Simulation summary

compound; space group; system; method; remark; result
hydroxylated α-cristobalite SiO₂(101) (single silanols, 4.9 OH/nm²); -; "band of the rock of CH3 bonded to C (mixed with the C-O stretch of O bonded to Al and C; the 2nd highest in wavenumber of 3 such; one mode per cell) at the reacting site after the step O-SiMe3* + AlMe2(OiPr) → O-AlMe(OiPr)* + SiMe4 (earlier: SiMe3(NMe2) binds at O-H and loses NMe2 as HNMe2), lateral cell size 1.6 nm²"; DFT-PBEsol; "not checked against measurements; the product may have lower forms; rough, from few k-points"; in-plane IR intensity per cell (x + y) 20 km/mol
zinc selenide; -; Au-for-Zn substitution (AuZn), μ_tot(q = 0) = 1 μB, μ_tot(q = -1) = 0 μB; DD-r2SCAN; -; "offset ΔQ of the potential energy curve minima for charge states 0 and -1 3.54 amu^½ Å; peak atomic displacement for the 0/-1 charge-state pair 0.14 angstrom"
amorphous In-Zn-O with In:Zn = 1:3; -; "O atom (of a hydroxyl; neighbours Zn at 2.06 Å (which has 4 O), Zn at 2.07 Å (4 O), In at 2.18 Å (6 O); H at 0.979 Å; 0.98 Å from the defect) at interstitial H (charge +1; as a hydroxyl; nearest metals Zn at 2.3 Å, Zn at 2.5 Å, Zn at 2.5 Å, Zn at 2.5 Å and In at 2.6 Å)"; r2SCAN with a full core hole; "such values missed their lab check; a learned potential made the glass"; "O K-edge XAS onset shift vs. the same atom in the defect-free structure 2.24 eV; O K-edge XANES centroid shift (same atom, with defect minus without) 0.75 eV"
monoclinic hafnium oxide; P2₁/c, No. 14; Si–W complex (SiHf–WHf), total spin moment of 1 μB in the +1 charge state and 2 μB in the 0 charge state, with a metastable structure in the +1 charge state; DD-r2SCAN; such values missed their lab check; "vertical emission energy for radiative electron capture at charge state +1 1.96 eV; E_opt (vertical), electron photoionization to the conduction band from charge 0 3.86 eV"